Simulation summary

vesignieite BaH2Cu3V2O10 [C2/m], S on the O site (S_{O}) (site 1 of 4), 1 in every 20 substituted by DFT-PBEsol (remark: not the ground state; doubtful) → substitution energy 1.91 eV
NiAuSnSb, film, in (11-20) orientation,, around 10 Å in thickness, indices relative to the ordered structure's axes by DFT (LDA) → density of states within about 0.2 eV of the Fermi level 0.532 states/eV per atom
CaPtN [P42/mmc], neutral N-site vacancy (V_{N}), 24 atoms per supercell by DFT-r2SCAN → mean outward shift of the defect site's first shell of neighbours -0.364 Å, largest shift of a host atom 0.364 Å
Mg3PtGa3Ge2 [P-62m] by BEEF-vdW → theoretical band gap 0.00 eV
HfZrAsP [R3m], neutral Zr-site vacancy (V_{Zr}), 28-atom supercell, referenced to the pure elements by DFT-PBEsol → defect formation energy 4.29 eV
Sr2CuF6 [Cmce], Al on the Cu site (Al_{Cu}), 1 in every 4 substituted by DFT-PBEsol (remark: doubtful) → theoretical widest gap near the Fermi level 2.816 eV
GaAlTe3 [Cc] by PET-OMat-S (machine-learned potential) → lowest optical phonon at the zone centre (negative if imaginary) 36.18 cm⁻¹
Co4PdNi(010) slab [Amm2], d_slab = 6.4 Å by DFT-HSE06 (remark: doubtful: the run may have ended in a false, metastable or unconverged electronic or spin state) → density of states within about 0.2 eV of the Fermi level 0.193 states/eV per atom, spin polarisation near the Fermi level -0.03 %, largest spin moment on one atom 2.262 μB